isolated Ta atom on suspended defect-free single-layer 2H-MoS2, strained 2% biaxially in tension, transition-state structure for through-plane migration across the sheet; r2SCAN+rVV10; deformation energy of the sheet 7.74 eV
one Sc atom on free-standing monolayer 1H-WSe2 with O in place of one Se of the upper face, at the transition state for passing through; r2SCAN+rVV10; deformation energy of the sheet 6.52 eV
one B atom on free-standing monolayer 1H-WS2 with one S vacancy in the upper face, at the transition state for passing through; r2SCAN+rVV10 (remark: bonds of the sheet break open); sheet deformation energy 3.04 eV; net spin moment 1 μB